Computed values

At the r²SCAN+rVV10 level, Ag6 Al4 Cu1 Ni5 (space group No. 42) (remark: doubtful: it includes the strain energy of another functional's geometry) shows a ΔHf of -0.05 eV/atom.